According to DFT-r2SCAN, the silver magnesium gallium telluride AgMgGaTe₃ [Cc, No. 9] has a G-modulus of 15 GPa and an E-modulus of 41 GPa.